Formula	Symmetry	Theory	Lowest optical phonon at the zone centre (negative if imaginary) [cm⁻¹]
Ba2 F6 Pb1	#71	PET-MAD-S 1.6 (machine-learned potential)	32.45
Cd2 Hg1 Se2 Te1	#156	Stillinger-Weber (force field)	42.49
Cu1 Mg3 Sr1	#11	PBEsol	46.08
Bi1 Te1 Y2	#166	MACE-MPA-0 (machine-learned potential)	97.58